At the PET-OMAD-S (machine-learned potential) level, a Pb substitutional on Sn (6-fold site) in AgIn$_3$Sn$_2$S$_8$ (space group R3m) (substitution level 1/4) shows a substitutional energy of 0.11 eV. At the r²SCAN+SOC level, a Zn substitutional on Al in ZrAgAl (space group P6$_3$/mmc) (substitution level 1/12) (remark: doubtful: it includes the strain energy of another functional's geometry) shows a substitutional energy of 0.40 eV. At the r2SCAN meta-GGA level, an In substitutional on Nb in L12 NbRu$_3$ (substitution level 1/8) (remark: doubtful) shows a substitutional energy of 2.05 eV. According to optB86b-vdW, a Cr substitutional on vanadium in V$_2$AlC MAX phase (substitution level 1/16) (remark: doubtful: it includes the strain energy of another functional's geometry) has a substitutional energy of 0.71 eV. At the MACE-MPA-0 (machine-learned potential) level, a N substitutional on O (site 3 of 3) in Y$_2$ZrO$_5$ (space group C2/c) (substitution level 1/20) shows a substitutional energy of 4.72 eV. At the DFT-LDA level, a Bi substitutional on Te in Ga$_4$TeSe$_3$ (space group Pmn2$_1$) (substitution level 1/4) (remark: doubtful: it includes the strain energy of another functional's geometry) shows a substitutional energy of 1.27 eV. According to DFT-LDA, a Si substitutional on Ga (site 4 of 6) in Ga$_3$P$_2$As (space group P3m1) (substitution level 1/18) (remark: doubtful: it includes the strain energy of another functional's geometry) has a substitutional energy of 1.24 eV. At the rVV10 level, a Bi substitutional on Te (next to 3 Ge and 3 Sb) in GeSb$_2$Se$_2$Te$_2$ (space group Cm) (substitution level 1/12) shows a substitutional energy of 0.69 eV. According to DFT (PBEsol), Cl substituting for O (site 1 of 3) in HfAsO4F (space group C2/m) (1 in 16) has a substitutional energy of 2.86 eV. At the PET-OMat-S (machine-learned potential) level, Bi substituting for Se (site 1 of 5) in Mg2Cd3Se5 (space group Cm) (1 in 15) shows a substitutional energy of 2.66 eV. According to MACE-MPA-0 (machine-learned potential), Cs substituting for K (site 2 of 2) in K2Cu2GeS4 (space group P2/c) (1 in 8) has a substitutional energy of 0.15 eV. At the MACE-MPA-0+D3(BJ) (machine-learned potential) level, a Ga substitutional on Zn in ZnSnAsSb (space group Cc) (substitution level 1/8) shows a substitutional energy of -0.07 eV. According to r²SCAN+D3(BJ), a Nb substitutional on Hf (next to 3 S and 3 Se) in Hf$_4$S$_4$SeTe$_3$ (space group P3m1) (substitution level 1/12) has a substitutional energy of 2.49 eV. At the HSE06 hybrid DFT level, Te substituting for Al in Al2O3 (space group Pbcn) (1 in 16) shows a substitutional energy of 10.77 eV. According to DFT (PBEsol), a Mo substitutional on Nb (3-fold site) in HfNb$_2$WC$_3$ (space group R3m) (substitution level 1/14) has a substitutional energy of 0.34 eV. According to HSE06 hybrid DFT, S substituting for N (next to 4 Hf and 2 Zr) in HfZr3TiN5 (space group I4mm) (1 in 25) has a substitutional energy of 2.75 eV. At the r²SCAN+rVV10 level, a Pb substitutional on P (site 5 of 7) in Ag$_3$P$_{11}$ (space group Cm) (substitution level 1/22) (remark: doubtful: it includes the strain energy of another functional's geometry) shows a substitutional energy of 1.05 eV. At the AM05 level, a Zn substitutional on Al in Hf$_2$Cr$_3$Al (space group R$\bar{3}$m) (substitution level 1/4) (remark: doubtful: it includes the strain energy of another functional's geometry) shows a substitutional energy of 0.61 eV. At the SevenNet-l3i5 (machine-learned potential) level, a Zr substitutional on Ca in CaCu$_4$In (space group F$\bar{4}$3m) (substitution level 1/4) shows a substitutional energy of -0.27 eV. According to LAK, a Cl substitutional on Te in tetradymite-type Sb$_2$SeTe$_2$ (substitution level 1/14) (remark: doubtful: it includes the strain energy of another functional's geometry) has a substitutional energy of -0.81 eV. According to DFT-LDA, Zn substituting for Hg in Cd5HgSeTe5 (space group P3m1) (1 in 4) (remark: doubtful: it includes the strain energy of another functional's geometry) has a substitutional energy of -0.53 eV. At the PET-OMAD-S (machine-learned potential) level, a Ge substitutional on P (site 2 of 2) in In$_5$P$_3$As$_2$ (space group C2/m) (substitution level 1/9) shows a substitutional energy of 0.56 eV. At the MACE-MPA-0 (machine-learned potential) level, a vanadium substitutional on Ti (next to 8 Al, 1 Ta and 3 Ti) in Ti$_5$TaAl$_6$ (space group Cmmm) (substitution level 1/15) shows a substitutional energy of 0.53 eV. According to r²SCAN+SOC, Cd substituting for Tl in Tl2Pt2O7 (space group Fd-3m) (1 in 8) (remark: doubtful: it includes the strain energy of another functional's geometry) has a substitutional energy of -0.38 eV. According to DFT-LDA, a Pb substitutional on Al (4-fold site) in CaAgAl$_6$ (space group P4/mmm) (substitution level 1/24) (remark: doubtful: it includes the strain energy of another functional's geometry) has a substitutional energy of 0.85 eV. At the MACE-MPA-0 (machine-learned potential) level, a B substitutional on N (next to 4 Ti and 2 Zr) in ZrTi$_3$N$_4$ (space group I4/mmm) (substitution level 1/16) shows a substitutional energy of 1.96 eV. At the DFT (PBEsol) level, a La substitutional on Ba in BaSr (space group P6$_3$/mmc) (substitution level 1/18) shows a substitutional energy of 0.62 eV. According to mBEEF, a Cu substitutional on Mn (site 3 of 3) in La$_2$Mn$_3$RhP$_4$ (space group P$\bar{4}$m2) (substitution level 1/9) (remark: doubtful: it includes the strain energy of another functional's geometry) has a substitutional energy of -2.75 eV. According to SCAN+rVV10, Cl substituting for C in CuBC4N4 (space group P-43m) (1 in 16) (remark: doubtful: it includes the strain energy of another functional's geometry) has a substitutional energy of 2.43 eV. According to r²SCAN+D3(BJ)-ATM, a S substitutional on N (site 1 of 3) in HfZrCN (space group P3m1) (substitution level 1/9) has a substitutional energy of 1.88 eV. At the r²SCAN+SOC level, a Sb substitutional on Ir (next to 3 Ir and 7 Si) in Ir$_4$Si$_5$ (space group P2$_1$/m) (substitution level 1/16) (remark: doubtful: it includes the strain energy of another functional's geometry) shows a substitutional energy of 5.30 eV. According to HSE06 hybrid DFT, Cr substituting for V in Ba2VS4 (space group P21/m) (1 in 4) has a substitutional energy of 1.52 eV.